DFT results

O11Zr27 (No. 150); r²SCAN; bulk modulus B_0 147 GPa
Cr2O7Ti2 (No. 7); r2SCAN+U; mass density 4.59 g cm⁻³; formation energy with respect to competing phases 15 meV atom⁻¹
ZrHg2 (P4/mmm); r²SCAN; mass density 10.16 g cm⁻³; formation energy with respect to competing phases 203 meV atom⁻¹; cohesive energy E_c 2.16 eV atom⁻¹; DOS(E_F) 0.80 per eV per atom
C3SiZr4 (No. 194); r²SCAN; total magnetic moment per atom 0.0 Bohr magnetons per atom